Relaxed structures from a DFT study of the reaction Si-H* + Mn(iPr-amd)2 → Si-Mn(iPr-amd)* + HiPr-amd (ligand exchange on a hydrogen-ended surface; iPr-amd = N,N'-diisopropylacetamidinato) on Si(100)-(2×1), with one H on each dimer atom

They can include metastable forms and reference structures, such as a clean host or a free molecule. Learned potentials proposed many of the starting structures, and made any amorphous part.

A molecule (C16H34MnN4, net moment 5 μB), relaxed in r2SCAN+rVV10:
55
C16H34MnN4
Mn 0.068 -0.048 0.026
C -2.668 0.024 -3.08
C -1.157 -0.213 -3.107
C -0.417 1.072 -3.456
N -0.674 -0.679 -1.826
C -0.802 -1.928 -1.383
C -1.345 -3.067 -2.201
N -0.405 -2.074 -0.121
C -0.337 -3.353 0.551
C 1.045 -3.987 0.375
C -0.647 -3.146 2.029
H -3.206 -0.894 -2.839
H -2.908 0.765 -2.312
H -3.03 0.393 -4.042
H -0.936 -0.949 -3.894
H 0.659 0.896 -3.498
H -0.605 1.828 -2.689
H -0.746 1.468 -4.418
H -2.303 -3.397 -1.794
H -0.67 -3.923 -2.168
H -1.496 -2.783 -3.24
H -1.088 -4.043 0.141
H 1.108 -4.953 0.881
H 1.806 -3.325 0.797
H 1.279 -4.133 -0.681
H -0.584 -4.084 2.582
H -1.646 -2.728 2.158
H 0.071 -2.443 2.461
C 3.62 0.926 -0.705
C 3.088 1.303 0.672
C 3.727 0.43 1.754
N 1.65 1.149 0.67
C 0.829 1.909 1.393
C 1.306 3.094 2.185
N -0.44 1.512 1.325
C -1.554 2.235 1.898
C -1.955 3.424 1.024
C -2.719 1.266 2.056
H 3.192 1.57 -1.474
H 4.708 1.007 -0.745
H 3.344 -0.106 -0.938
H 3.361 2.35 0.866
H 3.348 0.689 2.744
H 3.484 -0.619 1.567
H 4.814 0.536 1.761
H 1.671 3.873 1.511
H 0.515 3.518 2.797
H 2.138 2.816 2.833
H -1.296 2.612 2.899
H -2.808 3.96 1.448
H -1.128 4.128 0.913
H -2.229 3.069 0.027
H -2.439 0.431 2.699
H -2.999 0.862 1.08
H -3.591 1.763 2.485

A slab (C16H58MnN4Si56, net moment 5 μB), relaxed in r2SCAN+rVV10 with the first 32 atoms held:
135
Lattice="10.8715 0 0 0 10.8715 0 0 0 32.5" pbc="T T F"
H 0.806 0.806 6.005
H 6.239 0.804 6
H 1.912 1.912 6.005
H 7.35 1.914 6
H 3.524 3.524 6.005
H 8.957 3.522 6
H 4.63 4.63 6.005
H 10.068 4.632 6
H 0.804 6.239 6
H 6.242 6.242 6.005
H 7.348 7.348 6.005
H 1.914 7.35 6
H 3.522 8.957 6
H 8.959 8.959 6.005
H 4.632 10.068 6
H 10.066 10.066 6.005
Si 0 0 6.928
Si 5.436 0 6.928
Si 2.718 2.718 6.928
Si 8.154 2.718 6.928
Si 0 5.436 6.928
Si 5.436 5.436 6.928
Si 2.718 8.154 6.928
Si 8.154 8.154 6.928
Si 4.077 1.359 8.287
Si 9.513 1.359 8.287
Si 1.359 4.077 8.287
Si 6.795 4.077 8.287
Si 4.077 6.795 8.287
Si 9.513 6.795 8.287
Si 1.359 9.513 8.287
Si 6.795 9.513 8.287
Si 8.13 0.025 9.643
Si 5.462 2.693 9.642
Si 10.847 2.741 9.644
Si 8.176 5.412 9.645
Si 2.695 5.458 9.642
Si 0.021 8.133 9.643
Si 5.413 8.176 9.643
Si 2.741 10.849 9.644
Si 1.357 1.359 10.919
Si 4.079 4.075 10.912
Si 6.794 6.794 10.919
Si 9.511 9.516 10.919
Si 6.799 1.362 11.087
Si 9.508 4.072 11.087
Si 1.355 6.793 11.078
Si 4.081 9.516 11.083
Si 10.865 0.006 12.238
Si 2.724 2.716 12.227
Si 5.436 5.43 12.232
Si 8.151 8.157 12.233
Si 5.442 0.004 12.487
Si 8.154 2.715 12.501
Si 10.868 5.433 12.478
Si 2.716 8.154 12.471
Si 4.005 1.437 13.725
Si 1.438 4 13.711
Si 6.711 4.153 13.738
Si 4.144 6.717 13.709
Si 9.435 6.868 13.718
Si 6.876 9.443 13.732
Si 1.286 9.587 13.711
Si 9.59 1.281 13.752
Si 2.218 0.499 14.931
Si 0.532 2.208 14.937
Si 3.213 4.937 14.937
Si 7.631 5.962 14.933
Si 5.925 7.652 14.926
Si 10.379 8.649 14.931
Si 4.912 3.233 14.952
Si 8.673 10.348 14.964
H 2.575 0.127 16.33
H 0.221 2.596 16.34
H 8.458 3.289 16.322
H 2.829 5.32 16.329
H 7.988 5.627 16.341
H 5.538 8.001 16.324
H 10.784 8.253 16.312
H 5.255 2.863 16.356
H 8.303 10.685 16.369
H 5.875 10.507 17.059
H 7.322 2.251 17.212
C 8.301 2.734 17.25
H 9.058 1.948 17.312
H 7.919 8.171 17.379
H 9.929 4.926 17.602
H 4.249 10.135 17.66
C 5.246 10.474 17.953
H 0.487 0.559 18.336
H 5.162 0.621 18.344
H 9.338 7.671 18.307
H 7.616 4.394 18.419
C 8.331 8.07 18.388
H 10.824 9.027 18.373
C 8.41 3.63 18.477
C 9.765 4.34 18.512
H 10.564 3.599 18.594
H 5.906 8.543 18.595
H 7.712 7.337 18.909
C 5.848 9.556 19.015
H 1.824 10.507 19.047
C 8.295 9.394 19.1
C 0.783 10.809 19.184
C 10.738 9.598 19.308
H 9.84 5.014 19.368
N 7.162 10.025 19.393
N 9.38 10.064 19.491
N 8.222 2.773 19.624
H 3.943 9.165 19.989
H 0.72 0.55 20.089
Mn 8.214 0.771 20.206
C 4.948 9.507 20.248
H 1.331 8.349 20.329
H 7.457 5.21 20.378
H 10.524 7.821 20.54
C 0.303 8.695 20.462
H 4.868 10.505 20.688
C 7.968 3.183 20.864
H 5.362 8.837 21.004
C 7.77 4.623 21.24
H 0.242 9.245 21.405
H 8.704 5.05 21.613
N 7.888 2.17 21.728
H 7.026 4.729 22.028
C 7.662 2.334 23.147
H 6.127 0.808 23.182
H 6.94 3.143 23.33
H 7.756 0.214 23.526
H 9.391 3.607 23.508
C 7.063 1.044 23.692
H 9.691 1.881 23.728
C 8.959 2.678 23.882
H 6.869 1.12 24.763
H 8.789 2.788 24.955

A slab (C16H58MnN4Si56, net moment 5 μB), relaxed in r2SCAN+rVV10 with the first 32 atoms held:
135
Lattice="10.8715 0 0 0 10.8715 0 0 0 32.5" pbc="T T F"
H 0.806 0.806 6.005
H 6.239 0.804 6
H 1.912 1.912 6.005
H 7.35 1.914 6
H 3.524 3.524 6.005
H 8.957 3.522 6
H 4.63 4.63 6.005
H 10.068 4.632 6
H 0.804 6.239 6
H 6.242 6.242 6.005
H 7.348 7.348 6.005
H 1.914 7.35 6
H 3.522 8.957 6
H 8.959 8.959 6.005
H 4.632 10.068 6
H 10.066 10.066 6.005
Si 0 0 6.928
Si 5.436 0 6.928
Si 2.718 2.718 6.928
Si 8.154 2.718 6.928
Si 0 5.436 6.928
Si 5.436 5.436 6.928
Si 2.718 8.154 6.928
Si 8.154 8.154 6.928
Si 4.077 1.359 8.287
Si 9.513 1.359 8.287
Si 1.359 4.077 8.287
Si 6.795 4.077 8.287
Si 4.077 6.795 8.287
Si 9.513 6.795 8.287
Si 1.359 9.513 8.287
Si 6.795 9.513 8.287
Si 8.131 0.025 9.644
Si 5.463 2.693 9.642
Si 10.847 2.74 9.644
Si 8.177 5.41 9.644
Si 2.695 5.458 9.641
Si 0.022 8.133 9.643
Si 5.413 8.176 9.643
Si 2.739 10.849 9.645
Si 1.355 1.358 10.921
Si 4.08 4.075 10.91
Si 6.795 6.792 10.917
Si 9.514 9.518 10.919
Si 6.802 1.363 11.088
Si 9.507 4.069 11.088
Si 1.356 6.793 11.078
Si 4.08 9.516 11.082
Si 10.865 0.007 12.247
Si 2.724 2.716 12.225
Si 5.435 5.43 12.231
Si 8.155 8.155 12.227
Si 5.443 0.005 12.483
Si 8.156 2.713 12.508
Si 10.869 5.431 12.477
Si 2.715 8.155 12.472
Si 4.006 1.438 13.722
Si 1.438 3.998 13.709
Si 6.71 4.152 13.738
Si 4.145 6.719 13.707
Si 9.436 6.868 13.715
Si 6.879 9.442 13.72
Si 1.288 9.587 13.718
Si 9.591 1.279 13.767
Si 2.228 0.496 14.94
Si 0.541 2.208 14.945
Si 3.211 4.941 14.934
Si 7.63 5.964 14.927
Si 5.927 7.658 14.918
Si 10.378 8.646 14.934
Si 4.907 3.237 14.951
Si 8.667 10.339 14.97
H 8.531 3.29 16.239
H 2.61 0.118 16.333
H 0.234 2.613 16.345
H 2.826 5.323 16.326
H 7.993 5.626 16.333
H 5.542 8.024 16.312
H 10.779 8.247 16.317
H 5.239 2.869 16.358
H 8.275 10.649 16.376
H 7.32 2.187 16.93
C 8.266 2.696 17.117
H 9.035 1.932 17.258
H 8.197 7.831 17.543
H 5.207 10.35 17.57
H 9.786 4.906 17.791
H 0.208 0.747 18.119
H 7.395 4.315 18.215
H 3.928 9.398 18.347
C 8.177 3.553 18.371
H 6.097 8.197 18.409
H 0.029 9.186 18.409
C 4.864 9.935 18.521
C 9.508 4.262 18.631
H 9.629 7.607 18.555
C 8.579 7.886 18.567
H 10.296 3.518 18.772
H 1.669 0.118 18.901
C 0.595 0.272 19.023
H 8.031 7.142 19.15
C 5.925 9.017 19.119
C 8.359 9.262 19.131
H 4.664 10.769 19.2
N 7.142 9.77 19.321
C 10.745 9.827 19.289
N 7.822 2.668 19.456
H 9.46 4.877 19.532
N 9.335 10.101 19.473
H 0.437 0.96 19.859
Mn 7.934 0.678 20.065
H 6.949 5.091 20.09
H 4.515 7.84 20.295
C 5.438 8.407 20.436
H 1.534 8.935 20.378
C 0.465 9.121 20.508
C 7.377 3.056 20.648
H 10.838 8.165 20.686
H 6.193 7.74 20.859
C 7.013 4.476 20.986
H 5.249 9.202 21.163
H 0.328 9.742 21.398
N 7.287 2.05 21.515
H 6.057 4.523 21.508
H 7.765 4.913 21.649
H 4.69 2.665 22.058
H 4.963 0.95 22.371
C 5.163 1.959 22.743
C 6.674 2.186 22.82
H 6.854 3.194 23.221
H 7.163 0.168 23.391
H 4.693 2.064 23.724
C 7.318 1.183 23.768
H 8.392 1.356 23.842
H 6.883 1.246 24.767

A slab (C16H58MnN4Si56, net moment 5 μB), relaxed in r2SCAN+rVV10 with the first 32 atoms held:
135
Lattice="10.8715 0 0 0 10.8715 0 0 0 32.5" pbc="T T F"
H 0.806 0.806 6.005
H 6.239 0.804 6
H 1.912 1.912 6.005
H 7.35 1.914 6
H 3.524 3.524 6.005
H 8.957 3.522 6
H 4.63 4.63 6.005
H 10.068 4.632 6
H 0.804 6.239 6
H 6.242 6.242 6.005
H 7.348 7.348 6.005
H 1.914 7.35 6
H 3.522 8.957 6
H 8.959 8.959 6.005
H 4.632 10.068 6
H 10.066 10.066 6.005
Si 0 0 6.928
Si 5.436 0 6.928
Si 2.718 2.718 6.928
Si 8.154 2.718 6.928
Si 0 5.436 6.928
Si 5.436 5.436 6.928
Si 2.718 8.154 6.928
Si 8.154 8.154 6.928
Si 4.077 1.359 8.287
Si 9.513 1.359 8.287
Si 1.359 4.077 8.287
Si 6.795 4.077 8.287
Si 4.077 6.795 8.287
Si 9.513 6.795 8.287
Si 1.359 9.513 8.287
Si 6.795 9.513 8.287
Si 8.131 0.026 9.643
Si 5.463 2.693 9.642
Si 10.847 2.74 9.645
Si 8.177 5.41 9.645
Si 2.696 5.458 9.641
Si 0.021 8.133 9.642
Si 5.412 8.176 9.643
Si 2.739 10.85 9.645
Si 1.355 1.358 10.922
Si 4.08 4.074 10.911
Si 6.794 6.792 10.916
Si 9.514 9.519 10.918
Si 6.801 1.364 11.088
Si 9.507 4.069 11.088
Si 1.356 6.793 11.077
Si 4.08 9.516 11.082
Si 10.866 0.005 12.248
Si 2.722 2.718 12.226
Si 5.438 5.427 12.231
Si 8.152 8.158 12.224
Si 5.442 0.007 12.482
Si 8.156 2.713 12.508
Si 10.869 5.43 12.476
Si 2.714 8.155 12.471
Si 4.006 1.44 13.721
Si 1.435 3.998 13.714
Si 6.713 4.152 13.744
Si 4.143 6.716 13.703
Si 9.435 6.87 13.706
Si 6.877 9.444 13.72
Si 1.289 9.586 13.722
Si 9.591 1.278 13.765
Si 2.228 0.499 14.939
Si 3.212 4.94 14.934
Si 7.634 5.971 14.926
Si 5.925 7.655 14.911
Si 10.376 8.64 14.933
Si 0.537 2.206 14.95
Si 4.908 3.235 14.953
Si 8.667 10.339 14.968
H 2.612 0.131 16.332
H 8.581 3.252 16.27
H 2.83 5.325 16.327
H 8.006 5.656 16.334
H 5.533 8.01 16.305
H 10.767 8.226 16.313
H 0.228 2.602 16.353
H 5.239 2.864 16.36
H 8.277 10.658 16.374
H 7.328 2.183 16.94
C 8.256 2.711 17.163
H 5.477 10.608 17.295
H 9.016 1.964 17.406
H 8.44 8.207 17.712
H 9.724 4.969 17.814
H 4.098 9.635 17.841
H 10.785 10.162 17.791
H 7.305 4.397 18.071
H 6.262 8.462 18.232
C 4.989 10.175 18.172
C 8.067 3.65 18.346
H 0.147 0.883 18.523
H 1.437 10.541 18.615
C 0.353 10.687 18.643
C 9.372 4.382 18.667
H 4.672 0.125 18.823
C 8.69 8.216 18.777
H 10.144 3.651 18.925
H 9.749 7.991 18.878
C 5.943 9.254 18.924
H 8.119 7.411 19.245
C 8.327 9.543 19.385
N 7.084 10.019 19.371
N 7.624 2.851 19.462
H 9.248 5.053 19.519
H 6.62 5.293 19.766
H 4.374 8.006 19.778
C 10.628 10.19 19.962
N 9.191 10.361 19.986
C 5.237 8.59 20.107
H 0.02 9.129 20.083
Mn 7.702 0.927 20.275
C 7.009 3.32 20.543
H 5.919 7.927 20.644
C 6.547 4.742 20.702
H 4.892 9.354 20.808
H 5.513 4.783 21.046
C 0.356 0.081 21.136
H 0.105 1.143 21.055
H 1.443 10.859 21.152
N 6.85 2.392 21.487
H 7.156 5.254 21.451
H 4.176 2.868 21.581
H 4.5 1.209 22.089
H 10.828 10.583 22.082
C 4.577 2.257 22.392
C 6.042 2.599 22.671
H 6.101 3.648 22.993
H 3.955 2.407 23.278
H 6.559 0.678 23.499
C 6.591 1.731 23.796
H 7.629 1.988 24.012
H 6.002 1.847 24.707

A slab (C8H40MnN2Si56, net moment 1 μB), relaxed in r2SCAN+rVV10 with the first 32 atoms held:
107
Lattice="10.8715 0 0 0 10.8715 0 0 0 32.5" pbc="T T F"
H 0.806 0.806 6.005
H 6.239 0.804 6
H 1.912 1.912 6.005
H 7.35 1.914 6
H 3.524 3.524 6.005
H 8.957 3.522 6
H 4.63 4.63 6.005
H 10.068 4.632 6
H 0.804 6.239 6
H 6.242 6.242 6.005
H 7.348 7.348 6.005
H 1.914 7.35 6
H 3.522 8.957 6
H 8.959 8.959 6.005
H 4.632 10.068 6
H 10.066 10.066 6.005
Si 0 0 6.928
Si 5.436 0 6.928
Si 2.718 2.718 6.928
Si 8.154 2.718 6.928
Si 0 5.436 6.928
Si 5.436 5.436 6.928
Si 2.718 8.154 6.928
Si 8.154 8.154 6.928
Si 4.077 1.359 8.287
Si 9.513 1.359 8.287
Si 1.359 4.077 8.287
Si 6.795 4.077 8.287
Si 4.077 6.795 8.287
Si 9.513 6.795 8.287
Si 1.359 9.513 8.287
Si 6.795 9.513 8.287
Si 8.138 0.014 9.644
Si 5.458 2.706 9.636
Si 10.846 2.738 9.643
Si 8.175 5.411 9.649
Si 2.697 5.463 9.641
Si 0.024 8.132 9.649
Si 5.42 8.172 9.645
Si 2.728 10.851 9.638
Si 1.342 1.351 10.926
Si 4.083 4.091 10.917
Si 6.806 6.801 10.935
Si 9.512 9.505 10.937
Si 6.799 1.369 11.056
Si 9.507 4.062 11.087
Si 1.373 6.8 11.086
Si 4.065 9.511 11.059
Si 2.716 2.722 12.21
Si 5.444 5.444 12.25
Si 8.171 8.141 12.279
Si 10.861 10.863 12.265
Si 5.409 0.029 12.419
Si 8.157 2.68 12.493
Si 0.008 5.428 12.461
Si 2.744 8.157 12.494
Si 3.999 1.445 13.701
Si 1.433 4 13.696
Si 6.725 4.125 13.715
Si 9.474 6.842 13.736
Si 6.828 9.496 13.671
Si 1.306 9.581 13.736
Si 9.543 1.222 13.784
Si 4.197 6.755 13.764
Si 2.213 0.533 14.923
Si 0.496 2.215 14.922
Si 4.908 3.235 14.924
Si 3.217 4.939 14.92
Si 7.688 5.886 14.925
Si 6.075 7.645 14.929
Si 10.408 8.627 14.949
Si 8.637 10.242 15.01
H 7.57 2.215 16.036
Mn 6.659 9.587 16.1
H 3.231 8.041 16.228
H 2.612 0.233 16.33
H 0.194 2.617 16.33
H 5.228 2.868 16.336
H 2.82 5.254 16.325
H 8.041 5.521 16.332
H 10.788 8.238 16.341
H 7.787 8.612 16.422
H 8.926 1.454 16.88
C 8.034 2.069 17.014
H 5.169 6.495 17.132
C 3.041 8.249 17.285
H 2.519 9.204 17.346
N 6.505 0.188 17.432
H 8.348 3.042 17.396
N 5.307 9.237 17.523
H 2.38 7.469 17.669
C 7.082 1.406 17.986
C 5.469 10.454 18.017
C 4.99 6.895 18.134
C 4.353 8.278 18.061
H 6.271 2.12 18.187
H 4.325 6.2 18.65
H 5.948 6.933 18.654
H 3.542 10.849 18.85
C 4.589 0.181 19.075
H 8.605 0.379 19.111
H 4.731 1.256 19.148
H 4.129 8.581 19.092
C 7.809 1.104 19.298
H 8.255 2.012 19.71
H 7.136 0.684 20.046
H 4.81 10.611 20.049

A slab (C8H40MnN2Si56, net moment 3 μB), relaxed in r2SCAN+rVV10 with the first 32 atoms held:
107
Lattice="10.8715 0 0 0 10.8715 0 0 0 32.5" pbc="T T F"
H 0.806 0.806 6.005
H 6.239 0.804 6
H 1.912 1.912 6.005
H 7.35 1.914 6
H 3.524 3.524 6.005
H 8.957 3.522 6
H 4.63 4.63 6.005
H 10.068 4.632 6
H 0.804 6.239 6
H 6.242 6.242 6.005
H 7.348 7.348 6.005
H 1.914 7.35 6
H 3.522 8.957 6
H 8.959 8.959 6.005
H 4.632 10.068 6
H 10.066 10.066 6.005
Si 0 0 6.928
Si 5.436 0 6.928
Si 2.718 2.718 6.928
Si 8.154 2.718 6.928
Si 0 5.436 6.928
Si 5.436 5.436 6.928
Si 2.718 8.154 6.928
Si 8.154 8.154 6.928
Si 4.077 1.359 8.287
Si 9.513 1.359 8.287
Si 1.359 4.077 8.287
Si 6.795 4.077 8.287
Si 4.077 6.795 8.287
Si 9.513 6.795 8.287
Si 1.359 9.513 8.287
Si 6.795 9.513 8.287
Si 8.132 0.025 9.643
Si 5.457 2.707 9.645
Si 10.846 2.736 9.646
Si 8.177 5.398 9.639
Si 2.697 5.462 9.644
Si 0.036 8.131 9.639
Si 5.411 8.177 9.642
Si 2.726 10.852 9.648
Si 1.338 1.352 10.939
Si 4.08 4.093 10.93
Si 6.788 6.775 10.9
Si 9.533 9.52 10.905
Si 6.797 1.373 11.077
Si 9.505 4.059 11.089
Si 1.372 6.802 11.088
Si 4.067 9.514 11.077
Si 2.72 2.717 12.222
Si 8.195 8.111 12.168
Si 10.838 0.004 12.283
Si 5.43 5.463 12.265
Si 5.429 0.013 12.451
Si 8.145 2.706 12.514
Si 0.005 5.427 12.457
Si 2.727 8.165 12.507
Si 6.884 9.401 13.578
Si 4.004 1.441 13.721
Si 1.428 4.001 13.697
Si 6.712 4.162 13.741
Si 9.451 6.853 13.694
Si 1.287 9.597 13.749
Si 9.52 1.244 13.811
Si 4.178 6.769 13.787
Si 2.201 0.547 14.937
Si 0.487 2.228 14.93
Si 4.897 3.247 14.937
Si 3.201 4.943 14.928
Si 7.658 5.962 14.928
Si 10.362 8.636 14.922
Si 6.017 7.709 14.978
Si 8.578 10.235 15.009
H 7.498 2.517 16.213
H 0.196 2.636 16.339
H 2.809 5.251 16.337
H 8.063 5.59 16.319
H 3.369 7.853 16.293
H 10.716 8.217 16.313
H 2.581 0.255 16.35
H 5.209 2.888 16.352
H 7.969 8.889 16.37
Mn 6.568 9.687 16.372
H 8.861 1.552 16.793
H 2.275 9.078 16.944
C 8.057 2.222 17.102
C 2.939 8.258 17.212
N 6.364 0.487 17.499
H 8.511 3.114 17.536
N 4.906 9.708 17.496
H 2.346 7.471 17.681
H 5.325 7.014 17.828
C 7.168 1.536 18.12
C 4.043 8.725 18.145
C 5.36 10.776 18.154
H 6.481 2.293 18.525
C 4.863 7.545 18.665
H 8.701 0.215 18.852
H 3.568 9.206 19.007
H 4.226 6.845 19.209
C 8.03 0.979 19.255
H 5.661 7.882 19.331
H 3.709 0.425 19.396
C 4.797 0.37 19.466
H 5.178 1.349 19.737
H 8.64 1.769 19.698
H 7.431 0.525 20.045
H 5.04 10.541 20.268

A slab (C8H40MnN2Si56, net moment 1 μB), relaxed in r2SCAN+rVV10 with the first 32 atoms held:
107
Lattice="10.8715 0 0 0 10.8715 0 0 0 32.5" pbc="T T F"
H 0.806 0.806 6.005
H 6.239 0.804 6
H 1.912 1.912 6.005
H 7.35 1.914 6
H 3.524 3.524 6.005
H 8.957 3.522 6
H 4.63 4.63 6.005
H 10.068 4.632 6
H 0.804 6.239 6
H 6.242 6.242 6.005
H 7.348 7.348 6.005
H 1.914 7.35 6
H 3.522 8.957 6
H 8.959 8.959 6.005
H 4.632 10.068 6
H 10.066 10.066 6.005
Si 0 0 6.928
Si 5.436 0 6.928
Si 2.718 2.718 6.928
Si 8.154 2.718 6.928
Si 0 5.436 6.928
Si 5.436 5.436 6.928
Si 2.718 8.154 6.928
Si 8.154 8.154 6.928
Si 4.077 1.359 8.287
Si 9.513 1.359 8.287
Si 1.359 4.077 8.287
Si 6.795 4.077 8.287
Si 4.077 6.795 8.287
Si 9.513 6.795 8.287
Si 1.359 9.513 8.287
Si 6.795 9.513 8.287
Si 8.136 0.015 9.642
Si 5.456 2.71 9.638
Si 10.845 2.739 9.643
Si 2.698 5.46 9.642
Si 0.026 8.13 9.649
Si 5.421 8.17 9.644
Si 2.726 10.852 9.637
Si 8.176 5.41 9.65
Si 1.344 1.355 10.925
Si 4.082 4.093 10.928
Si 6.803 6.795 10.936
Si 9.51 9.504 10.931
Si 6.799 1.373 11.053
Si 9.508 4.061 11.09
Si 1.374 6.795 11.086
Si 4.065 9.51 11.053
Si 2.715 2.72 12.22
Si 5.445 5.446 12.265
Si 8.175 8.134 12.272
Si 10.859 10.863 12.255
Si 5.404 0.036 12.408
Si 8.155 2.684 12.497
Si 0.013 5.421 12.466
Si 2.75 8.152 12.487
Si 6.825 9.502 13.645
Si 3.997 1.44 13.706
Si 1.436 3.996 13.714
Si 6.723 4.12 13.731
Si 9.476 6.835 13.732
Si 1.309 9.578 13.714
Si 9.548 1.227 13.78
Si 4.2 6.766 13.781
Si 2.216 0.509 14.922
Si 0.503 2.198 14.935
Si 4.908 3.224 14.938
Si 3.224 4.943 14.934
Si 7.69 5.888 14.928
Si 6.089 7.66 14.935
Si 10.419 8.625 14.93
Si 8.649 10.234 14.975
Mn 6.662 9.633 16.047
H 2.61 0.163 16.317
H 0.183 2.584 16.344
H 5.218 2.833 16.343
H 2.822 5.277 16.336
H 8.051 5.532 16.336
H 10.799 8.25 16.328
H 7.708 8.565 16.338
H 8.294 2.013 16.396
H 3.686 8.202 16.658
N 5.101 9.522 17.251
N 6.698 0.159 17.442
C 7.996 2.223 17.427
H 7.111 2.857 17.398
H 9.55 0.013 17.454
H 5.55 6.832 17.527
C 4.14 8.479 17.617
H 8.807 2.773 17.908
H 2.615 9.941 18.11
C 5.873 10.202 18.103
C 7.717 0.922 18.164
C 4.765 7.206 18.189
H 4.003 6.43 18.282
C 9.011 0.143 18.397
H 2.187 8.272 18.493
C 3.002 8.998 18.497
H 8.824 10.019 18.804
H 9.664 0.688 19.083
H 7.3 1.181 19.145
H 5.209 7.363 19.173
H 3.302 9.149 19.535
C 5.887 10.066 19.599
H 5.291 9.23 19.939
H 5.483 0.108 20.043
H 6.906 9.948 19.968

A slab (C8H40MnN2Si56, net moment 1 μB), relaxed in r2SCAN+rVV10 with the first 32 atoms held:
107
Lattice="10.8715 0 0 0 10.8715 0 0 0 32.5" pbc="T T F"
H 0.806 0.806 6.005
H 6.239 0.804 6
H 1.912 1.912 6.005
H 7.35 1.914 6
H 3.524 3.524 6.005
H 8.957 3.522 6
H 4.63 4.63 6.005
H 10.068 4.632 6
H 0.804 6.239 6
H 6.242 6.242 6.005
H 7.348 7.348 6.005
H 1.914 7.35 6
H 3.522 8.957 6
H 8.959 8.959 6.005
H 4.632 10.068 6
H 10.066 10.066 6.005
Si 0 0 6.928
Si 5.436 0 6.928
Si 2.718 2.718 6.928
Si 8.154 2.718 6.928
Si 0 5.436 6.928
Si 5.436 5.436 6.928
Si 2.718 8.154 6.928
Si 8.154 8.154 6.928
Si 4.077 1.359 8.287
Si 9.513 1.359 8.287
Si 1.359 4.077 8.287
Si 6.795 4.077 8.287
Si 4.077 6.795 8.287
Si 9.513 6.795 8.287
Si 1.359 9.513 8.287
Si 6.795 9.513 8.287
Si 8.137 0.014 9.642
Si 5.457 2.707 9.637
Si 10.846 2.739 9.643
Si 2.697 5.462 9.641
Si 0.025 8.132 9.649
Si 5.42 8.171 9.644
Si 2.727 10.852 9.639
Si 8.175 5.411 9.65
Si 1.343 1.354 10.926
Si 4.083 4.092 10.921
Si 6.805 6.8 10.936
Si 9.511 9.504 10.934
Si 6.797 1.366 11.054
Si 9.508 4.062 11.088
Si 1.374 6.799 11.086
Si 4.065 9.511 11.057
Si 2.715 2.724 12.216
Si 5.444 5.446 12.255
Si 8.171 8.141 12.277
Si 10.857 10.866 12.259
Si 5.409 0.025 12.419
Si 8.157 2.678 12.488
Si 0.011 5.428 12.463
Si 2.745 8.156 12.493
Si 3.997 1.44 13.702
Si 1.434 4.002 13.707
Si 6.727 4.118 13.712
Si 9.476 6.842 13.733
Si 6.828 9.492 13.673
Si 1.301 9.583 13.726
Si 9.539 1.223 13.781
Si 4.196 6.758 13.774
Si 2.205 0.531 14.919
Si 0.489 2.215 14.924
Si 4.912 3.229 14.924
Si 3.225 4.938 14.93
Si 7.699 5.87 14.923
Si 6.09 7.628 14.923
Si 10.407 8.631 14.943
Si 8.64 10.247 15.012
H 7.549 2.178 16.127
H 2.946 8.49 16.142
Mn 6.675 9.561 16.088
H 2.595 0.216 16.324
H 0.18 2.609 16.333
H 5.237 2.859 16.334
H 2.845 5.254 16.342
H 8.057 5.505 16.328
H 10.789 8.242 16.334
H 7.794 8.575 16.394
H 8.896 1.416 16.982
C 7.991 2.013 17.111
C 2.906 8.326 17.222
H 4.706 7.221 17.305
H 2.303 7.435 17.406
N 5.275 9.158 17.426
N 6.5 0.084 17.458
H 8.28 2.98 17.528
H 2.391 9.177 17.669
C 4.309 8.124 17.783
C 5.368 10.391 17.903
C 7.027 1.307 18.043
H 6.19 1.992 18.243
H 4.163 1.219 18.34
C 4.37 0.234 18.763
H 3.438 10.556 18.834
H 8.561 0.31 19.18
C 4.299 7.851 19.287
C 7.726 0.987 19.367
H 3.725 6.945 19.49
H 5.316 7.707 19.653
H 4.767 0.385 19.769
H 8.111 1.898 19.83
H 3.84 8.664 19.852
H 7.051 0.501 20.073
